n-butane (C₄H₁₀) (at p = 2 GPa) was studied in HSE06+D3 (remark: doubtful), where its mean electron mass equals 1.71 m_e.
Within CHGNet 0.3.0 (machine-learned potential), Ca₂OS (Pmmn) is found to have a volume of 19 Å³/atom.
Within r2SCAN, In3AlGa2P3Sb3 (P31m) is found to have a hole mass (harmonic mean over directions) of 0.148 m_e, a shear modulus (Hill average) of 33.25 GPa, a Young's modulus (Hill average) of 84.28 GPa, an elastic constant C11 of 109.5 GPa and an elastic constant C12 of 40.53 GPa.
Within r2SCAN+D3(BJ), AgC₄N₃ (Ima2) is found to have a volume of 15 Å³/atom.
Within WC, titanium aluminum oxide (TiAlO₃) (Pnma) (ε_biax = +3% in the (001) plane) is found to have a density of states within about 0.4 eV of the Fermi level of 0.438 states/eV per atom, a spin polarisation near the Fermi level of 96.93 % and a largest spin moment on one atom of 0.819 μB.
PtMo₂Se₂Te₄ (P6̄m2) (ε_biax = +2% in the (0001) plane) was studied in rev-vdW-DF2, where its density of states within about 0.2 eV of the Fermi level equals 0.394 states/eV per atom, its energy relative to the unstrained cell equals 7.217 meV/atom and its mean in-plane stress, positive in tension equals 2.339 GPa.
Within rSCAN, Hg₂Sn₂STe₃ (Pmmm) (remark: doubtful: it includes the strain energy of another functional's geometry) is found to have an energy of formation of -0.2 eV/atom.
Within mBEEF, γ-MnS (P63mc) (at 3 GPa) (remark: not the ground state) is found to have a largest spin moment on one atom of 4.471 μB. As measured, MnS (wurtzite, P63mc) at ambient pressure has an ordered moment of 5 μB (for Mn).
Cs₆TeSO₈F₂ (F4̄3m) (ε_biax = +3% in the (111) plane) was studied in PET-OMAD-S (machine-learned potential), where its energy relative to the unstrained cell equals 4.377 meV/atom and its mean in-plane stress, positive in tension equals 0.997 GPa.
Within PBEsol, intermetallic Nb₄CoPt₃Al₄ (Pm) (-1.6% [010] uniaxial strain) is found to have a volume of 15 Å³/atom.
Within LDA, AsSF (P2₁) is found to have a volume of 16 Å³/atom.
V₂MoSeTe₅ (Cm) was studied in r2SCAN+rVV10, where its volume equals 25 Å³/atom.
intermetallic NbMnIrAl (F4̄3m) was studied in HSE06 (remark: doubtful), where its theoretical smallest direct gap equals 1.152 eV.
Within optB88-vdW, intermetallic Zr₃Al₄ (Immm) is found to have a density of states within about 0.2 eV of the Fermi level of 0.439 states/eV per atom.
Nb2Co3Al3 (P4mm) was studied in MACE-MPA-0 (machine-learned potential), where its shear modulus (Hill average) equals 74.97 GPa, its Young's modulus (Hill average) equals 194.0 GPa, its elastic constant C11 equals 225.5 GPa, its elastic constant C12 equals 127.1 GPa, its elastic constant C13 equals 126.6 GPa and its elastic constant C33 equals 203.3 GPa.
Within TM, SbTeBr (P3m1) (on the lattice of SbSeBr) is found to have an onset of strong absorption (10 per μm) of 1.619 eV, a reflectance at 589 nm of 45.94 %, a refractive index at 589 nm of 4.822, an extinction coefficient at 589 nm of 1.334, a refractive index at 193 nm of 0.873 and an extinction coefficient at 193 nm of 1.613.
Within r2SCAN, strontium molybdenum tungsten sulfide (SrMoW₅S₈) (P1) is found to have a theoretical band gap of 0.0 eV.
C₂H₃P (Cmc2₁) (at p = 3 GPa) was studied in r2SCAN+D3(BJ), where its volume equals 11 Å³/atom.
Within PBEsol, Sr₃AsClBr₂ (P4/mmm) is found to have an elastic constant C13 of 8.39 GPa, an elastic constant C33 of 80.46 GPa, an elastic constant C44 of 13.66 GPa, a Poisson's ratio (Hill average) of 0.242, a longitudinal speed of sound in a polycrystal of 3.993 km/s and a transverse speed of sound in a polycrystal of 2.330 km/s.
Within PBEsol, K4Cu2AsSb (Amm2) (remark: doubtful) is found to have a hole mass (harmonic mean over directions) of 1.565 m_e.
scandium titanium nitride (Sc₃Ti₂N₄) (R3̄m) was studied in HSE06, where its theoretical band gap equals 0.0 eV.
Within r2SCAN+D3(BJ)-ATM, C₂H₆S₂ (P2₁2₁2₁) (under +3% shear between [100] and [010]) is found to have a hole mass (harmonic mean over directions) of 3.688 m_e.
cobalt gallium tin germanide (Co₃Ga₂SnGe) (C2/c) (in the ferromagnetic phase) was studied in r2SCAN+rVV10, where its density of states within about 0.4 eV of the Fermi level equals 0.429 states/eV per atom, its spin polarisation near the Fermi level equals -8.91 % and its largest spin moment on one atom equals 0.895 μB.
Within WC, titanium tantalum gallium carbide (TiTaGaC) (P3̄m1) (remark: doubtful: it includes the strain energy of another functional's geometry) is found to have an energy of formation of -0.7 eV/atom.
intermetallic MoPt₇ (P6̄m2) was studied in optB86b-vdW, where its volume equals 15 Å³/atom.
intermetallic Mn₄PdAl₅ (P4/mmm) was studied in PET-OMat-S (machine-learned potential) (remark: without LO-TO splitting), where its top optical phonon equals 337 cm-1.
lanthanum gold aluminum germanide (La₂Au₃Al₄Ge) (P4̄m2) (-3% [100] uniaxial strain) was studied in HSE06, where its theoretical band gap equals 0.0 eV.
barium strontium aluminum sulfide (BaSrAl₄S₈) (C222) (ε_biax = -2% in the (100) plane) was studied in SG4, where its energy relative to the unstrained cell equals 4.718 meV/atom and its mean in-plane stress, positive in tension equals -1.589 GPa.
Within HSE06, InN (F-43m) (at 15 GPa) is found to have a theoretical smallest direct gap of 0.844 eV. Measurements on InN (zincblende, F-43m) at ambient pressure find a band gap of 0.61 eV (direct).
Within HSE06, Cd3Sn2Se2Te3 (C2/m) (-1.5% biaxial strain in the (001) plane) is found to have a density of states within about 0.2 eV of the Fermi level of 0.047 states/eV per atom, an energy relative to the unstrained cell of 3.077 meV/atom and a mean in-plane stress, positive in tension of -1.206 GPa.
thallium lithium aluminum hydride (Tl₂LiAlH₆) (Fm3̄m) was studied in LDA, where its extinction coefficient at 193 nm equals 2.184.
Within PET-OMat-S (machine-learned potential), calcium ruthenium cobalt oxide (CaRuCoO₆) (P3̄1m) is found to have an elastic constant C44 of 30.75 GPa, a Poisson's ratio (Hill average) of 0.327, a longitudinal speed of sound in a polycrystal of 5.426 km/s, a transverse speed of sound in a polycrystal of 2.749 km/s and an elastic Debye temperature of 397.2 K.